| Compound | System | Functional | Remark | Result |
|---|---|---|---|---|
| Si(001)-(2×1) with all other surface sites capped by Br | reaction AsH3(g) → AsH2* + H* (dissociative adsorption) at the two atoms of one dimer (bare Si and bare Si), 2.36 nm² cell | HSE06-D3(BJ)//r²SCAN+rVV10 with a CCSD(T) cluster correction | r2SCAN+rVV10 missed its lab check on barriers | activation barrier (from the adsorbed state) 0.69 eV; transition-state energy (relative to the separated reactants) -0.51 eV; reverse barrier 2.15 eV |
| α-quartz SiO2(0001) with 9.7 F per nm² | etch step (*O)2SiF2 + HCl(g) → (*O)SiClF2 + *OH (HCl breaking the Si-O back bond), 1.44 nm² cell | HSE06-D3(BJ)//r²SCAN+rVV10 with a CCSD(T) cluster correction | r2SCAN+rVV10 missed its lab check on barriers | activation barrier (from the adsorbed state) 1.72 eV; transition-state energy (relative to the separated reactants) 1.54 eV; reverse barrier 0.83 eV; overall barrier (largest rise from any state to a later one) 1.72 eV |